OFR2 predicts that intermetallic Hf2TiPd4Bi4 in Pm, monoclinic (remark: doubtful: it includes the strain energy of another functional's geometry) has a formation energy from the elements of -0.38 eV/atom. mTASK gives C3F6 in P-1, triclinic (at 1 gigapascals) a calculated minimum direct band gap of 6.488 eV. PBEsol gives IrSn in Cmcm a calculated E_g of 0.00 eV. MACE-MPA-0 (machine-learned potential) predicts that InGa4Al2N7 in R3m has an elastic constant C44 of 74.75 GPa, a polycrystalline Poisson's ratio ν (Hill average) of 0.262, a Vickers hardness H_V from an empirical formula of 13.73 GPa, a polycrystalline longitudinal elastic wave velocity v_l of 7.215 km/s, a transverse wave speed c_T in a polycrystalline solid of 4.095 km/s and an elastic-constant Debye temperature T_D of 593.1 K.